Calculations on holes in the valence band of Ba2N8Si5 (Pmn2_1, no. 31) with r²SCAN with spin–orbit coupling yield a Seebeck coefficient at 900 K (doping 1e+18 per cm³) of 770 μV/K, a Seebeck coefficient at 900 K (doping 1e+19 per cm³) of 571 μV/K, a Seebeck coefficient at 900 K (doping 1e+20 per cm³) of 373 μV/K and a Seebeck coefficient at 900 K (doping 1e+21 per cm³) of 172 μV/K.

With DFT (r2SCAN), we obtain for ordered PbZr0.25Ti0.75O3 (I4mm, no. 107) (for T = 300 K) a cubic forces at classical thermal displacements percent of harmonic of 14 and a four phonon percent of heat carrying phonons scattering of 25.